First-principles data

an O vacancy near the interface of Hf$_{0.5}$Zr$_{0.5}$O$_{2}$/SiO$_{2}$ on Si(001) (0.1 Å into the amorphous Hf0.5Zr0.5O2 from interface 3, the second interface of SiO2 with Hf0.5Zr0.5O2, at a site bonded to 1 Si + 1 Zr) was studied in HSE06 (remark: one site in one model; shallow levels aren't counted), where its stable charge state throughout the Si band gap equals 0.00 e.
the gas-phase reaction LiEt → LiH + C2H4 was studied in PBE0-D3(BJ), where its imaginary frequency of the transition state (absolute value) equals 501 1/cm, its r‡(C···H), breaking equals 1.937 angstrom, its r‡(Li···C), breaking equals 2.086 angstrom and its d(Li-H) of the forming bond in the transition state equals 1.610 angstrom.
A Zn atom (bonded to 5 O; 3.61 Å from the defect) at an O vacancy holding two H (charge +2; as one H on metal and a hydroxyl; the missing O was bonded to 2 In and 2 Zn; nearest metals Zn at 1.9 Å, In at 2.0 Å, In at 2.3 Å, Zn at 3.0 Å and Zn at 3.5 Å) in a-InZnO (In:Zn = 1:2) was studied in LAK on r2SCAN geometries (remark: such values missed their lab check; a learned potential made the glass), where its ⁶⁷Zn NMR quadrupolar coupling parameter C_Q equals -18.3 MHz.
the aqueous reaction of water with the GaAs model cluster Ga(OH)$_{2}$(H$_{2}$O)-AsH$_{2}$ that breaks the Ga–As bond (no further explicit waters, etchant at 1 mol/L, hydrolysis) was studied in DLPNO-CCSD(T)/CBS//B3LYP-D4 plus ωB97M-V/SMD solvation (remark: this method missed its lab check; the metal has fewer neighbors than in many solids, so may react far more easily than its film; the metal may hold too few waters; ωB97M-V's barriers on metals are below measured ones), where its largest free energy barrier at 25 °C measured from the reactants or any preceding minimum equals 107.4 kJ/mol and its lg(k/s⁻¹) per bond from Eyring theory in pure H2O at 25 °C equals -6.0.
Within PBEsol ΔSCF on r2SCAN+rVV10 geometries, a surface Hf atom (bonded to 6 O, and to O of the adsorbate; 1.5 Å below the adsorbate-free surface's top heavy atom) beside intact adsorbed Hf(MeCp)2Me(OMe) on hydroxylated monoclinic HfO2(-111), with 2.3 terminal OH and 2.3 bridging OH per nm² (coverage 0.76 per nm²) (remark: its lab check passed, but had no case like this; less sure for a transition metal in a compound) is found to have an E$_{B}$(Hf 4f7/2) − E$_{B}$(substrate Hf 4f7/2) of 0.07 eV.
Within rev-vdW-DF2//r2SCAN+rVV10, the reaction Hf(NMe2)4 → Hf(NMe2)3* + NMe2* (Hf(NMe2)4 = tetrakis(dimethylamido)hafnium) at a full inhibitor layer of ethanol (bound by EtOH → C2H5O* + ½ H2; 4.7 per nm²), less one molecule per cell, on bare (111) face of copper (1.48 nm² cell) (remark: not checked against measurements; a product has no bond to the surface, and might desorb; includes a rearrangement of the surface; the inhibitors move aside, over an unknown barrier) is found to have a reaction energy to the adsorbed products, relative to the separated reactants of -0.96 eV.
Within r2SCAN ΔSCF on r2SCAN+rVV10 geometries, a C atom (in C6H15O3Si; bonded to 3 H and C; one of 3 alike) of the adsorbed product of the step Si-H* + Si(OEt)4 → Si-Si(OEt)3* + EtOH on Si(100)-(2×1):H with H–Si–Si–H dimers (coverage 0.85 per nm²) (remark: its lab check passed, but had no case like this; the product may have lower forms) is found to have a C 1s core-level binding energy (CLBE, from the surface's pre-adsorption vacuum level, aligned to one measured peak) of 289.81 eV.
The Ga$_{Si}$-S$_{O}$ complex in α-quartz silica (space group P3$_{2}$21, #154) (charge -1) was studied in r²SCAN, where its atoms-in-molecules (AIM) charge of one oxygen atom 3.2 Å from the defect's center equals -1.63 e, its atoms-in-molecules (AIM) charge of one silicon atom 3.4 Å from the defect's center equals 3.24 e, its atoms-in-molecules (AIM) charge of one oxygen atom 3.5 Å from the defect's center equals -1.63 e, its atoms-in-molecules (AIM) charge of one oxygen atom 3.7 Å from the defect's center equals -1.64 e, its atoms-in-molecules (AIM) charge of one silicon atom 3.7 Å from the defect's center equals 3.24 e and its mean Bader charge on 2 O atoms at 3.8 Å from the defect centre equals -1.64 e.
An O atom (neighbours Ga at 1.86 Å (which has 4 O), In at 2.05 Å (5 O), In at 2.28 Å (6 O), In at 2.57 Å (6 O); 2.08 Å from the defect) at an O vacancy (charge +2; the missing O was bonded to 2 In and 1 Ga; nearest metals In at 2.0 Å, In at 2.2 Å, Ga at 2.3 Å, In at 3.6 Å and Zn at 3.8 Å) in a-InGaZnO (In:Ga:Zn = 10:1:1) (1 eV broadening, energy scale calibrated to ZnO's measured peak) was studied in r2SCAN with a full core hole (remark: not checked against measurements; a learned potential made the glass; includes a lasting rearrangement of the glass), where its O K-edge σ$_{abs}$ at peak 1 of 3 equals 0.97 Mb, its O K-edge absorption cross section at the 2nd of 3 peaks equals 0.75 Mb and its O K-edge NEXAFS cross section at the 3rd of 3 maxima equals 0.39 Mb.
A Ga atom (bonded to 4 O; 3.83 Å from the defect) at interstitial H (charge -1; as a hydroxyl; nearest metals Ga at 2.4 Å, In at 2.7 Å, In at 2.8 Å, Zn at 3.0 Å and In at 3.0 Å) in a-InGaZnO (In:Ga:Zn = 1:1:2) was studied in HSE06 on r2SCAN geometries (remark: such values missed their lab check; a learned potential made the glass; it may ionize in a larger cell; metals trap two of the electrons, and in HSE06 such forms are almost never as stable as charge +1; includes a lasting rearrangement of the glass), where its gallium-71 quadrupolar coupling C_Q equals -11.3 MHz.
Within ωB97M-V/SMD//B3LYP-D4, the breaking of the germanium–oxygen bond of Ge(OH)$_{3}$-OSi(OH)$_{3}$, a cluster mimicking the oxide formed from SiGe, by the F⁻ ion in water (3 further explicit waters, etchant at 1 mol/L, associative path) (remark: this method missed its lab check; the change with temperature is unreliable) is found to have a largest free energy barrier at 80 °C measured from the reactants or any preceding minimum of 65.5 kJ/mol and a log10 of the Eyring rate constant per bond (s⁻¹) at 80 °C and 1 M etchant of 3.2.
vapor-phase SiH$_{2}$ insertion into a bond of SiH(CH$_{3}$)$_{3}$ producing CH$_{3}$Si(CH$_{3}$)$_{2}$SiH$_{3}$ was studied in PW6B95-D3(BJ)//ωB97X-D3(BJ) (remark: the same calculation in ωB97M-V missed its lab check on activation energies; a lower saddle may exist), where its enthalpy barrier at 298 K with respect to the free reactants on the singlet potential energy surface equals -76.0 kJ/mol.
Within transition-state theory on CCSD(T)//PBE0-D3(BJ), the gas-phase reaction SeH(OSiMe3) → Se + SiMe3(OH) (remark: not checked against measurements; the products need a change of spin) is found to have a log10 k$_{uni}$ (s⁻¹) in the high-pressure limit at 200 °C of -5.6, a log10 k$_{uni}$ (s⁻¹) in the high-pressure limit at 300 °C of -2.3 and a log10 k$_{uni}$ (s⁻¹) in the high-pressure limit at 400 °C of 0.0.
a single Ag adatom on clean GaN(10$\bar{1}$0) was studied in transition-state theory on rev-vdW-DF2 with r2SCAN+rVV10's prefactor (remark: the same calculation in r2SCAN+rVV10 missed its lab check on barriers; the prefactor is assumed, and may be tenfold off), where its surface-diffusion hop rate per path, second-lowest-barrier direction, 25 °C equals 3700 s⁻¹, its surface-diffusion hop rate per path, second-lowest-barrier direction, 100 °C equals 220000 s⁻¹, its surface-diffusion hop rate per path, second-lowest-barrier direction, 250 °C equals 2.2e+07 s⁻¹ and its surface-diffusion hop rate per path, second-lowest-barrier direction, 400 °C equals 2.9e+08 s⁻¹.
Within r2SCAN+rVV10, the reaction ZrH3* + F* + H2(g) → ZrH4* + HF(g) at a top Zr atom (originally bonded to 6 F) on (100) surface of β-ZrF$_{4}$ (1.54 nm² cell) (remark: not checked against measurements) is found to have a reaction energy for uptake of the ligand of 2.23 eV.
diffusion of the Al vacancy along the coincidence interface of RuAl(110) with Si-terminated 3C-SiC(111) (matched at 13:20 surface cells, rotated by 16.1°, SiC strained by 0.8% and -1.3%) was studied in r²SCAN (remark: this method missed its lab check; an idealized interface; not relaxed in its magnetic state), where its segregation energy of the defect from the RuAl lattice interior (negative = trapped at the boundary) equals -1.42 eV.
Within LDA, Tm-doped polar orthorhombic ZrO$_{2}$ (Pca2₁) with Tm on 12.5% of cation sites and charge-compensating vacancies on 3.12% of O sites (stress-free, one quasi-random Zr28Tm4O62 cell, single domain, axis 1 the long one and 3 along the polarization as counted from fluorite) (remark: not checked against measurements; the polar phase is strongly distorted) is found to have an elastic stiffness C$_{44}$ of 59 GPa, an elastic stiffness C$_{55}$ of 69 GPa and an elastic stiffness C$_{66}$ of 90 GPa.
V_O + F near the Al$_{2}$O$_{3}$/Si(001) interface (0.2 Å into the amorphous Al2O3 from interface 1, the upper (001) face of Si against Al2O3) was studied in TASK (remark: one site in one model; the same calculation in HSE06 missed its lab check), where its (+1/-1) charge transition level above the Si VBM equals 0.60 eV.
the reaction intermediate for cleavage of the Ga–O bond in Ga(OH)F(H$_{2}$O)-OGa(OH)$_{2}$(H$_{2}$O) (Ga$_{2}$O$_{3}$ cluster model) by HF in aqueous solution (3 further explicit waters, etchant at 1 mol/L, a path on which the metal first binds the new group; at this point: with the bond whole and a new group other than water on the metal) was studied in B3LYP-D4/C-PCM, where its internuclear distance of the scissile Ga–O bond to the leaving group equals 2.001 angstrom.
Within RPBE ΔSCF on r2SCAN+rVV10 geometries, a C atom (bonded to H, 2 C and Hf; one of 5 alike) of intact adsorbed HfCp(NMe2)3 on adsorbate-free Ir (111) facet (coverage 0.98 per nm²) (remark: its lab check passed, but had no case like this; the hole is probably overscreened in this small cell; a charge-transfer final state, so the main line may lie higher) is found to have a C 1s core-level binding energy (CLBE, Fermi-level reference, aligned to one measured peak) of 284.99 eV.
the gas-phase dissociative ionization e⁻ + YCl2(OMe) → YCl2 + OCH3⁺ (rearranged) + 2 e⁻ was studied in B2GP-PLYP-D3(BJ)//ωB97X-D3(BJ) (remark: not checked against measurements), where its minimum energy thermochemically required for the reaction at 0 K equals 12.22 eV.
Within PBEsol, the hcp Ru(0001) / Al3-terminated C15 Al2La(111) junction (listed from the bottom up, matched at 13:3 surface cells, strained by up to 1.1%, each crystal's close-packed rows turned from the last one's by 16°) (remark: the same calculation in r2SCAN missed its lab check; an idealized interface) is found to have a work of adhesion between lower Ru and upper Al$_{2}$La of 3.85 J/m^2.
Within HISS, an O vacancy with added 2 H near the interface of amorphous HfO2 on amorphous In2O3 (1.3 Å into the amorphous In2O3 from interface 1) (remark: one site in one model; a nearby site is lower; a lower state of another sort isn't counted; a lower structure may be missing; the passivant doesn't stay bonded at the defect; not checked against measurements) is found to have a DFT reaction energy of passivation against H$_{2}$ molecules, E$_{F}$ at mid-gap in amorphous In$_{2}$O$_{3}$ (negative values exothermic) of -3.15 eV.
MoI4 adsorbed on Mo(321) was studied in rev-vdW-DF2 (remark: some starts fell apart, so it may be short-lived), where its change in zero-point energy upon adsorption equals 0.01 eV, its total net Bader charge summed over the adsorbate atoms equals -1.16 e, its Δφ on adsorption at 1.11 nm² per adsorbate equals -0.21 eV and its highest harmonic wavenumber of the adsorbate equals 177 1/cm.
Within ωB97M-V//ωB97X-D3(BJ), the loss of Cl⁻ from Si(CF$_{3}$)Cl$_{2}$ on gas-phase electron attachment to leave neutral Si(CF$_{3}$)Cl (remark: not checked against measurements) is found to have a minimum energy thermochemically required for the reaction at 0 K of -0.47 eV.
Within harmonic transition-state theory on optB88-vdW//rev-vdW-DF2, the reaction CHNH* → CNH* + H* on Al/Co-terminated CoAl(110) (remark: the same calculation in rev-vdW-DF2 missed its lab check on barriers) is found to have a log10 k$_{fwd}$ (s⁻¹) at 200 °C of 3.6, a log10 k$_{fwd}$ (s⁻¹) at 300 °C of 5.3, a log10 k$_{fwd}$ (s⁻¹) at 400 °C of 6.5 and a log10 of the reverse rate constant in s⁻¹ at 300 °C, per site at unit coverages of 3.3.
substitutional C on the Si site near the SiO$_{2}$/4H-SiC(1$\bar{1}$00) interface (2.8 Å into the 4H-SiC from interface 1, at a site bonded to 4 C) was studied in HSE06 (remark: one site in one model), where its net spin moment, q = 0 equals 0.00 μB, its nearest-neighbour distance of the C atom (C–C), q = 0 equals 1.666 angstrom and its IAO charge on the carbon atom (q = 0) equals 0.09 e.
Within rev-vdW-DF2, gaseous In(C5H7O3)3 (C5H7O3 has SMILES COC(=O)C=C(C)[O-]) (from the crystal with space group P-1, 2 formula units per primitive cell, hypothetical packing copied from the Al analogue) is found to have a net dipole moment of 2.86 D and a mean bond length ⟨d(In–O)⟩ of 2.163 angstrom.
near-surface outward diffusion of atomic F in the Si-terminated Mo$_{3}$Si(110) slab (1.5 F atoms/nm², from its most stable site 2.15 to 4.3 Å deep to that up to 2.15 Å deep) was studied in r2SCAN+rVV10 + harmonic transition-state theory on rescaled rev-vdW-DF2 geometries and vibrations (remark: not checked against measurements), where its decimal logarithm of the rate constant k in reciprocal seconds at 200 °C equals 7.4, its decimal logarithm of the rate constant k in reciprocal seconds at 300 °C equals 8.4 and its decimal logarithm of the rate constant k in reciprocal seconds at 400 °C equals 9.0.
Within PBEsol ΔSCF on HSE06 geometries, an O atom (bonded to 1 Ga at 1.82 Å, 1 Al at 1.82 Å and 1 In at 2.15 Å; 2.6 Å from the defect's centre; 0.2 Å into the amorphous Al2O3 from the interface) at an O vacancy with added N (charge -1; 2.6 Å into the amorphous Al2O3 from the interface) in a stack of a-Al$_{2}$O$_{3}$/a-InGaZnO$_{4}$ stack (remark: atoms' shifts narrowly missed their lab check; one small model of the interface; includes a wider rearrangement of the stack; the band offset between the layers probably has the wrong sign) is found to have a ΔBE(O 1s) vs. the interior mean of defect-free amorphous InGaZnO$_{4}$ of 0.20 eV, an O 1s initial-state shift with respect to the average binding energy in the interior of the amorphous InGaZnO$_{4}$ without the defect of -0.46 eV and a core-hole screening part of the oxygen 1s XPS peak shift from the mean position inside the defect-free amorphous InGaZnO$_{4}$ layer of 0.66 eV.
the gas-phase reaction TiCl3(NMe2) → TiCl2(NMe2) + Cl was studied in ωB97M(2)//PBE0-D3(BJ), where its bond dissociation energy at 298 K (as an enthalpy) equals 407.8 kJ/mol.
HfCl4 adsorbed on a full inhibitor layer of 1-hexene (bound by BuCHCH2 → C6H11* + ½ H2; 3.4 per nm²), less one molecule per cell, on bare (110) face of tungsten (1.48 nm² cell) was studied in transition-state theory on optB88-vdW//r2SCAN+rVV10 (remark: not checked against measurements; it binds more strongly between the inhibitors; rates may be too high at low temperature; with estimated vibrations), where its Arrhenius activation energy for molecular desorption (250 °C) equals 0.65 eV, its log10[k$_{des}$,mol (s⁻¹)] at 150 °C equals 8.7, its log10[k$_{des}$,mol (s⁻¹)] at 250 °C equals 10.2 and its log10[k$_{des}$,mol (s⁻¹)] at 350 °C equals 11.2.